hybrid DFT (HSE06) predicts that a Mn atom occupying a Fe lattice site (Mn_Fe) in iron monoboride [Cmcm, orthorhombic] (substitution level 1/12) has a density of states within about 0.4 eV of the Fermi energy of 0.277 states/eV per atom, an electron spin polarization in an energy window around EF of -12.26 %, a net magnetic moment of the simulation cell (spin only) of 31.48 μ_B and a largest single-site spin moment (m_max) of 3.057 μ_B. hybrid DFT (HSE06) predicts that a neutral vacancy on the Cu sublattice (V_Cu) (4-fold site) in Al1 Cu3 Ga4 La2 [P-4m2, tetragonal] (calculated in a cell of 30 atoms) has a density of states within about 0.4 eV of the Fermi energy of 0.386 states/eV per atom. DFT (LDA) predicts that a Cd atom occupying an Al lattice site (Cd_Al) in beta1-Cu3Al (25% Cd substitution) (remark: doubtful: the k-mesh, or the interpolation on it, may be too coarse) has a density of states within about 0.4 eV of the Fermi energy of 0.296 states/eV per atom. HISS predicts that Co1 Pt1 Zn2 [Fm-3m, cubic] (remark: doubtful) has a density of states within about 0.4 eV of the Fermi energy of 0.296 states/eV per atom. DFT-PBEsol predicts that a neutral Pd-on-Au antisite defect (Pd_Au) in Au6 Ba2 Pd1 Si1 [R-3m, rhombohedral] (calculated in a cell of 30 atoms) has a density of states within about 0.4 eV of the Fermi energy of 0.381 states/eV per atom. DFT (r2SCAN) gives a neutral Pt vacancy in RhCo6Pt [P4/mmm] (32-atom cell) a density of states within about 0.4 eV of the Fermi energy of 0.799 states/eV per atom, an electron spin polarization in an energy window around EF of -64.85 %, a net magnetic moment of the simulation cell (spin only) of 52.21 μ_B and a largest single-site spin moment (m_max) of 2.094 μ_B. rev-vdW-DF2 predicts that At6 C3 In4 Lu2 [C2/m, monoclinic] has a density of states within about 0.4 eV of the Fermi energy of 0.250 states/eV per atom and an excess enthalpy over a mechanical mixture of P-3m1 Lu2CAt2 and P-3m1 In2CAt2 of 1.190 meV per atom. DFT (r2SCAN) predicts that a neutral Pt-on-Rh antisite in Rh4Pt [I4/m] (30-atom cell) has a density of states within about 0.4 eV of the Fermi energy of 1.434 states/eV per atom. hybrid DFT (HSE06) gives a Si atom occupying a Ge lattice site (Si_Ge) in Al3 Ge2 Sc3 Zn1 [P31m, trigonal] (substitution level 1/6) a density of states within about 0.4 eV of the Fermi energy of 0.352 states/eV per atom. DFT-PBEsol gives B4 Mo1 U1 [Cmmm, orthorhombic] a density of states within about 0.4 eV of the Fermi energy of 0.812 states/eV per atom. hybrid DFT (HSE06) gives Ti5V3C2N2 [Cm] a density of states within about 0.4 eV of the Fermi energy of 0.401 states/eV per atom. rev-vdW-DF2 gives a S atom occupying a Te lattice site (S_Te) (site 1 of 3) in Pd1 Pt3 Te8 [C2/m, monoclinic] (substitution level 1/24) a density of states within about 0.4 eV of the Fermi energy of 0.400 states/eV per atom.